| Crystal | System | Method | Remark | Vertical position of the mobile cation relative to the layer centre (positive up) [Å] |
|---|---|---|---|---|
| monolayer AgScP2S6 with a CuInP2S6-type structure | relaxed from a polar start, dipole pointing up | r²SCAN+rVV10 | this method missed its lab check; it has no polar well | 0.003 |